{"compound": "orthorhombic La2ScNiPt2C4", "space_group": "Pmm2", "method": "PET-MAD, harmonic, on a structure that the potential relaxed and DFT didn't", "lowest Γ-point optical phonon frequency from a machine-learned potential (negative if imaginary) [cm-1]": -65, "highest zone-centre mode wavenumber from an ML force field neglecting LO/TO splitting [cm-1]": 1521, "lowest cell-doubling zone-boundary phonon frequency (MLIP, imaginary modes shown as negative) [cm-1]": -128, "most negative phonon frequency (MLIP, 0 if no imaginary modes) [cm-1]": -128, "highest phonon frequency from a machine-learned interatomic potential [cm-1]": 1521}
{"compound": "rhombohedral LaMnNi2", "space_group": "R-3m", "method": "PET-OMat, harmonic, on a structure that the potential relaxed and DFT didn't", "lowest Γ-point optical phonon frequency from a machine-learned potential (negative if imaginary) [cm-1]": 81, "highest zone-centre mode wavenumber from an ML force field neglecting LO/TO splitting [cm-1]": 260, "lowest cell-doubling zone-boundary phonon frequency (MLIP, imaginary modes shown as negative) [cm-1]": 47, "most negative phonon frequency (MLIP, 0 if no imaginary modes) [cm-1]": 0, "highest phonon frequency from a machine-learned interatomic potential [cm-1]": 278, "average phonon frequency from a machine-learning interatomic potential [cm-1]": 148}
{"compound": "orthorhombic Cu2MnHfS4", "space_group": "Pmn21", "method": "PET-OMat, harmonic, on a structure that the potential relaxed and DFT didn't", "lowest Γ-point optical phonon frequency from a machine-learned potential (negative if imaginary) [cm-1]": -15, "highest zone-centre mode wavenumber from an ML force field neglecting LO/TO splitting [cm-1]": 371, "lowest cell-doubling zone-boundary phonon frequency (MLIP, imaginary modes shown as negative) [cm-1]": -14, "most negative phonon frequency (MLIP, 0 if no imaginary modes) [cm-1]": -15, "highest phonon frequency from a machine-learned interatomic potential [cm-1]": 374}
{"compound": "VN2O7", "space_group": "P21/c", "method": "PET-MAD, harmonic, on a structure that the potential relaxed and DFT didn't", "lowest Γ-point optical phonon frequency from a machine-learned potential (negative if imaginary) [cm-1]": 23, "highest zone-centre mode wavenumber from an ML force field neglecting LO/TO splitting [cm-1]": 1819, "lowest cell-doubling zone-boundary phonon frequency (MLIP, imaginary modes shown as negative) [cm-1]": -5, "highest phonon frequency from a machine-learned interatomic potential [cm-1]": 1819}
{"compound": "monoclinic MgPdV2O6", "space_group": "C2/m", "method": "PET-MAD, harmonic, on a structure that the potential relaxed and DFT didn't", "lowest Γ-point optical phonon frequency from a machine-learned potential (negative if imaginary) [cm-1]": 9, "highest zone-centre mode wavenumber from an ML force field neglecting LO/TO splitting [cm-1]": 951, "lowest cell-doubling zone-boundary phonon frequency (MLIP, imaginary modes shown as negative) [cm-1]": 4, "most negative phonon frequency (MLIP, 0 if no imaginary modes) [cm-1]": 0, "highest phonon frequency from a machine-learned interatomic potential [cm-1]": 978, "average phonon frequency from a machine-learning interatomic potential [cm-1]": 373}
{"compound": "tetragonal CuPtS2", "space_group": "P-4m2", "method": "PET-MAD, harmonic, on a structure that the potential relaxed and DFT didn't", "lowest Γ-point optical phonon frequency from a machine-learned potential (negative if imaginary) [cm-1]": 5, "highest zone-centre mode wavenumber from an ML force field neglecting LO/TO splitting [cm-1]": 476, "lowest cell-doubling zone-boundary phonon frequency (MLIP, imaginary modes shown as negative) [cm-1]": 3, "most negative phonon frequency (MLIP, 0 if no imaginary modes) [cm-1]": 0, "highest phonon frequency from a machine-learned interatomic potential [cm-1]": 476, "average phonon frequency from a machine-learning interatomic potential [cm-1]": 226}
{"compound": "orthorhombic Zn2MoO5", "space_group": "P212121", "method": "PET-MAD, harmonic, on a structure that the potential relaxed and DFT didn't", "lowest Γ-point optical phonon frequency from a machine-learned potential (negative if imaginary) [cm-1]": 49, "highest zone-centre mode wavenumber from an ML force field neglecting LO/TO splitting [cm-1]": 916, "lowest cell-doubling zone-boundary phonon frequency (MLIP, imaginary modes shown as negative) [cm-1]": 40, "most negative phonon frequency (MLIP, 0 if no imaginary modes) [cm-1]": 0, "highest phonon frequency from a machine-learned interatomic potential [cm-1]": 939, "average phonon frequency from a machine-learning interatomic potential [cm-1]": 352}
{"compound": "tetragonal La4NiSb5", "space_group": "P-4m2", "method": "PET-MAD, harmonic, on a structure that the potential relaxed and DFT didn't", "lowest Γ-point optical phonon frequency from a machine-learned potential (negative if imaginary) [cm-1]": -57, "highest zone-centre mode wavenumber from an ML force field neglecting LO/TO splitting [cm-1]": 251, "lowest cell-doubling zone-boundary phonon frequency (MLIP, imaginary modes shown as negative) [cm-1]": -57, "most negative phonon frequency (MLIP, 0 if no imaginary modes) [cm-1]": -57, "highest phonon frequency from a machine-learned interatomic potential [cm-1]": 252}